Simulation summary

monoclinic (P21/c) HfO2 with Sr on 6.25% of the cation sites and W on 6.25% of the cation sites, stress-free, one quasi-random Hf28Sr2W2O64 cell / HSE06 on r²SCAN+rVV10 geometries (remark: not checked against measurements) / HOMO energy relative to the polar Pca2_1 phase, anion-aligned 0.01 eV / conduction-band-minimum shift from the polar Pca21 phase's value, anion-aligned -0.11 eV
Mg,Ta co-doped antipolar orthorhombic Pbca HfO2 with 6.25% Mg and 12.5% Ta on the cation sites, stress-free, one quasi-random Hf26Ta4Mg2O64 cell / HSE06 on r²SCAN+rVV10 geometries (remark: not checked against measurements) / HOMO energy relative to the polar Pca2_1 phase, anion-aligned 0.11 eV / conduction-band-minimum shift from the polar Pca21 phase's value, anion-aligned -0.16 eV